Simulation summary

[DFT-PBEsol] BaYCuCoO₅ in P4mm, +1% axial strain in the [100] direction: average volume per atom = 12.0 A^3/atom
[rVV10] Cu₂SnO₄ in Fd3̄m: DOS near E_F (about ±0.4 eV) = 0.570 states/eV per atom, spin polarization P close to the Fermi level = -74.59 %, largest local magnetic moment (spin contribution) = 0.622 μB
[DFT-PBEsol] CuFe2Co2Ni7 in P-4m2, +3.38% shear strain between [110] and [001]: ⟨d_NN⟩ = 2.408 angstrom, shortest Cu–neighbor distance in the first coordination shell = 2.449 angstrom, maximum first-shell Cu–neighbour separation r_max = 2.523 angstrom
[HSE06@PBE] AlInO₃ in R3c, -3% axial strain in the [112̄0] direction: theoretical bandgap energy = 4.31 eV
[DFT-PBEsol] Mg₆CuSb in Amm2: DOS near E_F (about ±0.2 eV) = 0.318 states/eV per atom
[mBJ] indium(III) antimonide (InSb) (remark: doubtful: so small a gap may close between the k-points): theoretical bandgap energy = 0.09 eV [experiment: band gap = 0.18 eV (zincblende, 298 K)]
[rVV10] carbon (C), nanosheet, biaxial strain ε_∥ = +3% (remark: doubtful): work function Φ = 4.54 eV
[DFT (LDA)] titanium(IV) chloride (TiCl₄) in P2/c, (001) plane strained biaxially by -2.4%, remaining dimensions unchanged: theoretical bandgap energy = 2.26 eV